{"formula": "clean monoclinic ZrO2(-111) surface", "case": "O atom (in C12H10Co2O6; bonded to C; one of 4 alike) of reacted dicobalt hexacarbonyl tert-butylacetylene (rearranged), θ = 0.75 nm⁻²", "xc": "r2SCAN ΔSCF on r2SCAN+rVV10 geometries", "remark": "not checked against measurements; other products may be lower; less sure, as electrons probably drifted into a level that the hole pulls down", "core-level O 1s binding-energy shift (relative to O bonded to C in gaseous CCTBA) [eV]": -0.54, "final-state (screening) part of the O 1s shift (relative to O bonded to C in gaseous CCTBA) [eV]": -1.16}
{"formula": "(0001)-oriented hexagonal La2O3 with a hydroxylated surface carrying 10.0 OH sites per nm²", "case": "surface O atom (bonded to 4 La; 3.4 Å below the adsorbate-free surface's top heavy atom) beside reacted ClF3 (split into ClF2 (on La) and F (on La)), θ = 0.83 nm⁻²", "xc": "r2SCAN ΔSCF on r2SCAN+rVV10 geometries", "remark": "its lab check passed, but had no case like this; one of several forms of this termination; the surface is metastable, as it has a lower form; the substrate's O line converged slowly; other products may be lower; a little less sure, as it converged slowly", "core-level O 1s binding-energy shift (relative to the substrate's own line) [eV]": -0.28, "final-state (screening) part of the O 1s shift (relative to the substrate's own line) [eV]": -0.15}
{"formula": "amorphous In-Zn-O with In:Zn = 1:5", "case": "O atom (of a hydroxyl; neighbours Zn at 2.06 Å (which has 4 O), Zn at 2.14 Å (5 O), Zn at 2.15 Å (4 O); H at 0.976 Å; 0.98 Å from the defect) at interstitial H (charge -1; as a hydroxyl; nearest metals Zn at 2.4 Å, Zn at 2.5 Å, Zn at 2.7 Å, Zn at 2.8 Å and In at 2.8 Å)", "xc": "LAK ΔSCF on r2SCAN geometries", "remark": "a learned potential made the glass; it may ionize in a larger cell; metals trap two of the electrons, and in HSE06 such forms are almost never as stable as charge +1; includes a lasting rearrangement of the glass; without the cell's charged background, about 0.2 eV higher per unit of positive charge", "core-level O 1s binding-energy shift (relative to its element's mean in the defect-free film) [eV]": 1.58}
{"formula": "low-density amorphous InGaZnO4 (5.24 g/cm³)", "case": "O atom (neighbours Ga at 1.86 Å (which has 3 O), Zn at 1.99 Å (4 O), In at 2.09 Å (5 O); 2.78 Å from the defect) at an O vacancy (charge 0; the missing O was bonded to 2 Ga and 1 Zn; nearest metals Ga at 1.3 Å, Ga at 1.5 Å, Zn at 3.1 Å, Ga at 3.9 Å and In at 3.9 Å)", "xc": "r2SCAN ΔSCF", "remark": "not checked against measurements; a learned potential made the glass", "core-level O 1s binding-energy shift (relative to its element's mean in the defect-free film) [eV]": -0.47}
{"formula": "amorphous In-Zn oxide (In:Zn = 5:1)", "case": "O atom (neighbours In at 2.10 Å (which has 5 O), In at 2.13 Å (6 O), Zn at 2.14 Å (5 O), In at 2.18 Å (5 O)), defect-free, quenched sample 7", "xc": "HSE06 ΔSCF on r2SCAN geometries", "remark": "not checked against measurements; a learned potential made the glass", "core-level O 1s binding-energy shift (relative to its element's mean in the defect-free film) [eV]": -0.45}